Calculated properties

GeSiTe in Cmcm by r2SCAN+D4 → E_form 0.00 eV per atom
zircon-type ScVO4 in I41/amd by r2SCAN+U → ρ 3.77 g/cm³, energy relative to competing phases -53 meV/atom; vs lab value: density = 3600 kg/m³
(11-1) NaSr3SbO6 surface in C2/c by r²SCAN → valence band maximum below the vacuum level 4.38 eV
Ba4Hf2C2O7 in P4/nmm by r²SCAN → mean atomic volume 17.8 Å³/atom
LuB3C3 in P6_3/mcm by r²SCAN → bulk modulus B 168 GPa
Pt2AgCd intermetallic in R-3m, (01-12) face by r2SCAN+rVV10 → surface energy 1.34 J m⁻²
Be3GaAlSi6O18 in P-31c by r²SCAN (remark: with most of the surface rearranged) → average surface energy of the equilibrium crystal shape 1.60 J m⁻², relative area of the most exposed facet family in the Wulff construction 50 %, Wulff shape flatness 1, equilibrium crystal shape (ECS) elongation 1.08, ECS sphericity 0.94, 5 nm particle formation energy -2.814 eV per atom
Li2HgGeSe4 in Pna21 by r2SCAN+rVV10 → mean atomic volume 24.6 Å³/atom
Lu2MgHfTe6 in P-31m by r2SCAN+rVV10 → ρ 7.12 g/cm³, energy relative to competing phases 37 meV/atom, crystal binding energy relative to isolated atoms 4.51 eV per atom
KPd2GaSe4 in P4/nmm by HSE → calculated minimum direct band gap 1.36 eV, calculated band gap including spin-orbit coupling 1.05 eV, ρ 5.61 g/cm³, energy relative to competing phases 82 meV/atom
Li2CaMo6Se8 in P-1, (010) surface by r²SCAN (remark: perhaps lowered by a distortion) → surface energy 0.39 J m⁻²
chromium niobium molybdenum oxide CrNb2Mo2O14 in Cm by r2SCAN+rVV10 → E_form -2.26 eV per atom
ordered Na0.5Li0.5BiSe2 in P2/m by r2SCAN+rVV10 → net spin moment 0.00 μB per atom
Sr4Ca4Co5Fe3O24 in P1 by r²SCAN → equilibrium crystal shape (ECS) elongation 1.09, Wulff shape flatness 1.01, relative area of the most exposed facet family in the Wulff construction 19 %, average surface energy of the equilibrium crystal shape 1.01 J m⁻², 5 nm particle formation energy -1.986 eV per atom
ilmenite-type TiSnO3 in R-3, interstitial H by r2SCAN+rVV10, against HSE06's band edges → deepest defect level measured from the nearest band edge 0.68 eV, donor ionization energy 0.68 eV, acceptor charge transition level referenced to the VBM 1.21 eV, formation energy of H_i⁺ at the VBM 0.31 eV
sodium calcium manganese oxide NaCa3Mn8O16 in Pm by r2SCAN+U → E_form -2.30 eV per atom
Li3Ba3Sm2ScO9 in C222_1 by G₀W₀@r2SCAN (remark: 4f levels left out) → calculated G0W0 band gap 5.04 eV
LaVO4 (lanthanum vanadate) in Cmce, (100) face by r²SCAN → surface energy 0.53 J m⁻²
SrO2 (strontium peroxide) in C2/c by r²SCAN → bulk modulus B 77 GPa
lithium vanadium molybdenum oxide LiVMoO6 in P2/m, (201) face by G₀W₀@r2SCAN, with the vacuum from r2SCAN (remark: about 1.4 eV less on a face of like energy; the crystal distorts in a learned potential) → E_vac − E_VBM at the G0W0 level 9.35 eV, EA (G0W0) 5.15 eV
magnesium iron oxide MgFe5O9 in P-1 by r2SCAN+U → modulus of rigidity 87 GPa, Young's modulus of elasticity 226 GPa
La4PdGa12 intermetallic in Im-3m by r²SCAN → bulk modulus B 75 GPa
ruthenium gallium germanide Ru4Ga3Ge4 in P-4c2 by r²SCAN (remark: the magnetic order is undecided) → largest atomic magnetic moment 0.15 Bohr magnetons, J_s 0.02 T, Fermi-level spin polarization magnitude 6 %
CsRbNi9In11 in R3m by r2SCAN+rVV10 (remark: the magnetic order is undecided) → net spin moment 0.04 μB per atom
Sr(NO3)2 (strontium nitrate) in Pa-3, (221) face by r2SCAN+rVV10 → surface energy 0.44 J m⁻²
GeSi3C4 in P63mc by HSE → calculated minimum direct band gap 3.25 eV, calculated band gap including spin-orbit coupling 3.20 eV
BaGeN2 in C2/c by r²SCAN → E_form -0.51 eV per atom
TlSr2MoReTcO12 in P2/c by HSE → calculated minimum direct band gap 1.81 eV
Ba4C26F5 in P-6 by r²SCAN → E_form -0.92 eV per atom
CsTi2W7Si18N36 in P-6m2 by r²SCAN → modulus of rigidity 44 GPa, Young's modulus of elasticity 109 GPa
ZrGa2Al intermetallic in I4/mmm, (100) face by r²SCAN → electron work function 4.05 eV
Zn2InO2(BO3) in Pbam by HSE → calculated band gap E_g 3.90 eV